Ca₃Ir₂B (C2/c)
functional: DFT-LDA
density of states N(E) averaged over approximately EF ± 0.4 eV: 0.455 states/eV per atom

PdAu4Ag4 (I4/mmm), Li substituting for Ag, 1 in 12
functional: r2SCAN meta-GGA
density of states N(E) averaged over approximately EF ± 0.4 eV: 0.225 states/eV per atom

ordered Ta₀.₆Nb₀.₄N (P6̄m2), C_N defect (next to 6 Nb), dopant: C, 6.67%
functional: DFT-LDA
density of states N(E) averaged over approximately EF ± 0.4 eV: 0.227 states/eV per atom

Sr₂Pt₆BSb (R3̄m)
functional: r²SCAN+SOC
density of states N(E) averaged over approximately EF ± 0.4 eV: 0.316 states/eV per atom

MnPd₆Ni (P4/mmm), Co_Ni defect, 1/4 substitution
functional: r2SCAN meta-GGA
density of states N(E) averaged over approximately EF ± 0.4 eV: 0.879 states/eV per atom
spin polarisation of the electronic states near the Fermi level: -41.16 %
cell spin magnetic moment: 29.61 μ_B
highest spin moment of any atom: 4.258 μ_B

SrLa3Al8 (Cm), neutral La interstitial, 36-atom cell
functional: r²SCAN+SOC
density of states N(E) averaged over approximately EF ± 0.4 eV: 0.493 states/eV per atom

Nb₃Sb (Pm3̄n), neutral V_Sb defect, 32 atoms per supercell
functional: optB88-vdW
density of states N(E) averaged over approximately EF ± 0.4 eV: 0.986 states/eV per atom

TiW₂Al₅ (P4/mmm), neutral Al_W defect (next to 12 Al), 32 atoms per supercell
functional: DFT (PBEsol)
density of states N(E) averaged over approximately EF ± 0.4 eV: 0.542 states/eV per atom

Co₃Pt₃Ni (R3m), Pd_Pt defect (next to 3 Ni and 9 Pt), dopant: Pd, 8.33%
functional: r2SCAN meta-GGA
density of states N(E) averaged over approximately EF ± 0.4 eV: 0.971 states/eV per atom
spin polarisation of the electronic states near the Fermi level: -63.43 %
cell spin magnetic moment: 29.16 μ_B
highest spin moment of any atom: 2.124 μ_B

La₂Pd₃InSi₄ (P4̄m2), neutral In_Si defect (site 2 of 3), 30 atoms per supercell
functional: HSE06 hybrid DFT
density of states N(E) averaged over approximately EF ± 0.4 eV: 0.282 states/eV per atom

D019 Ti3In (P63/mmc)
functional: DFT-LDA
density of states N(E) averaged over approximately EF ± 0.4 eV: 1.320 states/eV per atom

6R-tantalum diselenide (R3m)
functional: HSE06+D3(BJ)
density of states N(E) averaged over approximately EF ± 0.4 eV: 0.459 states/eV per atom

Ca₂Pd₃Ga (R3̄m), Ta_Ca defect, dopant: Ta, 6.25%
functional: DFT (PBEsol)
density of states N(E) averaged over approximately EF ± 0.4 eV: 0.461 states/eV per atom

MgHfNi₄ (F4̄3m), neutral Hf_Mg defect, 24 atoms per supercell
functional: HISS
density of states N(E) averaged over approximately EF ± 0.4 eV: 0.475 states/eV per atom

Bi₃Sb₂Se (C2/m)
functional: PBEsol+D3
density of states N(E) averaged over approximately EF ± 0.4 eV: 0.496 states/eV per atom

iridium dioxide (Pa3̄)
functional: vdW-DF
density of states N(E) averaged over approximately EF ± 0.4 eV: 0.622 states/eV per atom